| Formula | Symmetry | Case | Functional | Remark | Result |
|---|---|---|---|---|---|
| zincblende gallium arsenide | - | Ga_{As}-O_{As}, charge state +1 | r2SCAN meta-GGA | the ground state's spin is unsure | Bader charge of As (mean over 2 atoms 5.0 Å from the defect's centre) -0.67 e; Bader charge of As (one atom 5.3 Å from the defect's centre) -0.66 e; Bader charge of As (one atom 5.7 Å from the defect's centre) -0.67 e |
| zincblende aluminum arsenide | No. 216 | Si_{Al}-Va_{As}, charge 0, atom: As with 3 Al at 2.45 to 2.47 Å and 1 Si at 2.46 Å, 2.5 Å from the defect | r2SCAN meta-GGA | the vacancy's electrons may be shared out unevenly | Bader charge of As (ground state) -1.73 e; change in the Bader charge of As (from the perfect crystal) 0.26 e |